Task: estimate the DFT-PBEsol result for TaVSe5 (tantalum vanadium selenide) (I4mm, tetragonal) (at 2 GPa).
Answer: density of states within about 0.2 eV of the Fermi level 0.634 states/eV per atom

Task: estimate the DFT (LDA) result for α-manganese telluride (P63/mmc, hexagonal) (-3% biaxial strain in the (0001) plane, other dimensions held) (remark: doubtful).
Answer: density of states within about 0.2 eV of the Fermi level 0.324 states/eV per atom

Q: What does DFT (LDA) give for Mg2AgCd intermetallic (Fm-3m, cubic) (+2% uniaxial strain along [111])?
A: The density of states within about 0.2 eV of the Fermi level is 0.264 states/eV per atom, the mean Fermi velocity is 12.93 10⁵ m/s, the energy relative to the unstrained cell is 2.991 meV/atom and the uniaxial stress, positive in tension is 2.666 GPa.

Q: What does DFT-r2SCAN give for AgTlTe2 (silver thallium telluride) (I-4m2, tetragonal)?
A: The density of states within about 0.2 eV of the Fermi level is 0.360 states/eV per atom and the mean Fermi velocity is 8.524 10⁵ m/s.

Q: What does DFT-r2SCAN give for ordered In0.5Al0.5As0.25Sb0.75 (Imm2, orthorhombic) (at 2 GPa)?
A: The density of states within about 0.2 eV of the Fermi level is 0.445 states/eV per atom.

Q: What does DFT (LDA) give for Ag3In2Sn intermetallic (P4/mmm, tetragonal) (+1.5% uniaxial strain along [100])?
A: The density of states within about 0.2 eV of the Fermi level is 0.364 states/eV per atom and the uniaxial stress, positive in tension is 0.555 GPa.

Q: What does revPBE give for Mo2Ru (Fm-3m) (at 3 GPa)?
A: The density of states within about 0.2 eV of the Fermi level is 1.074 states/eV per atom and the mean Fermi velocity is 4.440 10⁵ m/s.

Q: What does rVV10 give for ordered Hf0.25Ti0.75Si (Pmmm, orthorhombic) (at 7.5 GPa)?
A: The density of states within about 0.2 eV of the Fermi level is 0.488 states/eV per atom.